First-principles data

PaCl4F (I4/m) by r2SCAN meta-GGA → ρ 3.53 g/cm³, formation energy with respect to competing phases 6 meV per atom, cohesive energy 4.56 eV/atom